crystal & space group & system & functional & density of states within about 0.4 eV of the Fermi energy [states/eV per atom] \\
\hline
SnCdAsSb & No. 160 & point defect In$_{\mathrm{Cd}}$, 1-in-7 replacement & PBEsol & 0.140 \\